crystal, symmetry, theory, d_min(Te–first shell) [Å], distance from Te to its farthest first-shell neighbor [Å]
Ge6SSe3Te2, "C2/m, no. 12", r2SCAN meta-GGA, 2.841, 3.027